cubic Sc2O3 in Ia-3, interstitial N / HSE06 hybrid DFT (remark: a lower state may be missing; a charge may not be stable; the host's gap may be too narrow; this method missed its lab check) / (+/2+) double donor level above the valence band 2.08 eV / (+/2+) double donor level below the conduction band 3.63 eV / (0/+) donor level above the valence band 2.21 eV / (0/+) donor level below the conduction band 3.50 eV
P_Cl substitutional defect in freestanding single-layer β-ZrNCl / r2SCAN+rVV10 (remark: such values missed their lab check) / (−/0) acceptor level above the valence band 1.82 eV / (−/0) acceptor level below the conduction band 0.37 eV / defect level ε(0/-1) with respect to the vacuum level -5.13 eV / (2−/−) double acceptor level above the valence band 2.39 eV / (2−/−) double acceptor level below the conduction band -0.20 eV / defect level ε(-1/-2) with respect to the vacuum level -4.56 eV
As2Se3 in #12, lithium dopant on an arsenic site, on the 4i site with 6 Se neighbours at a mean 2.68 Å / DD-RSH-CAM (remark: this method missed its lab check) / (2−/0) transition level above the valence band 0.11 eV / (2−/0) transition level below the conduction band 0.83 eV
cubic Y2O3, vanadium dopant on an yttrium site, in its lowest form at each charge / HSE06 hybrid DFT (remark: its two charges lie on unlike sites or axes; not checked against measurements) / (0/+) donor level above the valence band 2.60 eV / pressure coefficient of the (+1/0) charge transition level with respect to the valence band edge 13 meV/GPa / d[EC − ε(+1/0)]/dP 16 meV/GPa
ordered Ga0.125Al0.875N in #8, bismuth dopant on an aluminum site, an ordered alloy, on the 4b site with 4 N neighbours at a mean 1.89 Å / G0W0 from r2SCAN + r2SCAN relaxation energies (remark: spin-orbit coupling matters here, and is left out; a charge may not be stable; the host's gap may be too narrow; not converged with the cell's size; not checked against measurements) / (2−/−) double acceptor level above the valence band 5.31 eV
Al4Sb3As in P-43m, I on Sb's site, an ordered alloy / HSE06 hybrid DFT (remark: spin-orbit coupling matters here, and is left out; a charge may not be stable) / (+/2+) double donor level above the valence band 1.17 eV / (+/2+) double donor level below the conduction band 0.26 eV / (0/+) donor level above the valence band 1.19 eV / (0/+) donor level below the conduction band 0.24 eV
4H-SiC in #186, antisite silicon on the carbon sublattice adjacent to a carbon vacancy, on the hexagonal site of C and the quasi-cubic site of C, net spin 0 μB at charge 0 and 1 μB at charge -1 / DD-r2SCAN / (−/0) acceptor level above the valence band 2.83 eV / (−/0) acceptor level below the conduction band 0.67 eV
ordered Mg0.25Zn0.75Se in #215, niobium dopant on a magnesium site, an ordered alloy / DD-RSH-CAM (remark: less sure for a partly filled d or f shell) / (2+/3+) triple donor level above the valence band 0.34 eV / (2+/3+) triple donor level below the conduction band 3.03 eV / (+/2+) double donor level above the valence band 0.82 eV / (+/2+) double donor level below the conduction band 2.55 eV / (0/+) donor level above the valence band 2.76 eV / (0/+) donor level below the conduction band 0.61 eV
diamond-cubic Ge, carbon on a lattice site adjacent to sulfur on a lattice site, net spin 1 μB at charge +1 and 0 μB at charge 0 / r2SCAN meta-GGA (remark: this method missed its lab check) / (0/+) donor level above the valence band 0.09 eV / (0/+) donor level below the conduction band 0.36 eV
monoclinic ZrO2 in P21/c, Ag on Zr's site, net spin 1 μB at charge 0 and 0 μB at charge -1 / r2SCAN meta-GGA (remark: one charge is never the lowest (negative U); the same atoms are lower as another defect; this method missed its lab check) / (−/0) acceptor level above the valence band 0.39 eV / (−/0) acceptor level below the conduction band 3.76 eV
Ni atom dissolved interstitially in amorphous MgAl2O4, mean over cells' lowest sites / PBEsol on r2SCAN geometries (remark: not checked against measurements; a learned potential made the glass) / (+/2+) double donor level above the valence band 1.08 eV / (0/+) donor level above the valence band 2.08 eV
interstitial of H within the atomic layer of free-standing single-layer GaSe / r2SCAN+rVV10 + SOC (remark: one charge is never the lowest in HSE06 (negative U); such values missed their lab check) / (0/+) donor level above the valence band 1.52 eV / (0/+) donor level below the conduction band 1.05 eV / defect level ε(+1/0) with respect to the vacuum level -4.54 eV / (−/0) acceptor level above the valence band 1.12 eV / (−/0) acceptor level below the conduction band 1.45 eV / defect level ε(0/-1) with respect to the vacuum level -4.94 eV